First-principles data

hydroxylated monoclinic HfO2(-111), with 2.3 terminal OH and 2.3 bridging OH per nm², reaction O-H* + Si2Cl6 → O-Si(SiCl3)Cl2* + HCl (first ligand exchange; SiCl3 = trichlorosilyl), 1.31 nm² cell by transition-state theory on rev-vdW-DF2//r²SCAN+rVV10 (remark: r2SCAN+rVV10 missed its lab check on barriers; a higher saddle may lie on the way; the saddle may be that of another motion) → log10 of the rate coefficient in s⁻¹ for the barrier crossing out of an intermediate at 100 °C 4.3, log10 of the rate coefficient in s⁻¹ for the barrier crossing out of an intermediate at 200 °C 6.2, log10 of the rate coefficient in s⁻¹ for the barrier crossing out of an intermediate at 300 °C 7.5, log10 of the rate coefficient in s⁻¹ for the barrier crossing out of an intermediate at 400 °C 8.3